Calculated properties

Calculations on VSnS4 (P-3m1) (-0.5% uniaxial strain along [1-100]) with PBE+D3(BJ) yield a maximum local spin moment of 1.082 μB, an E_strain of 0.160 meV/atom and a uniaxial stress (tension positive) of -0.592 GPa.